monoclinic Ga2O3, Li_{Ga}-H_{i}, charge +1, spin 1, on the Ga site with 4 O at a mean 1.84 Å, about Cs symmetry, nucleus: Li with 4 O at 1.84 to 1.96 Å and 1 H at 2.11 Å, part of the defect, 1.88 Å from the atom with the most spin; HSE06; principal ⁷Li hyperfine value (smallest in size) -0.50 MHz; principal ⁷Li hyperfine value (middle in size) -4.11 MHz; principal ⁷Li hyperfine value (largest in size) -6.11 MHz
the reaction SiH3CH3* → CH3* + SiH3* on Si-terminated C54-TiSi2(111) precovered with 3.7 N(CH3)2 per nm², 1.36 nm² cell; RPBE//rev-vdW-DF2 (remark: the layer rearranges into a higher form than its reference, and a lower one may exist; the reactant is unbound in this method, so this means little); activation barrier from the adsorbed reactant 2.41 eV
rutile GeO2 (space group P42/mnm), Si on Ge's site next to a vacancy of Ge, charge -2, C1 symmetry; RPBE at r2SCAN's lattice; mean distance from Si to 6 O neighbours (for the defect's Si) 1.796 Å
α-cristobalite SiO2(101) with 4.9 single silanols per nm², C atom (in C5H12CuNO; bonded to H, O and 2 C) of the adsorbed product of the step O-H* + Cu(dmap)2 → O-Cu(dmap)* + Hdmap (dmap = 1-dimethylamino-2-propoxo), coverage 0.61 per nm²; r2SCAN ΔSCF on r2SCAN+rVV10 geometries (remark: its lab check passed, but had no case like this; the product may have lower forms); core-level C 1s binding energy (from the vacuum level of the adsorbate-free surface, calibrated to one measured line) 292.39 eV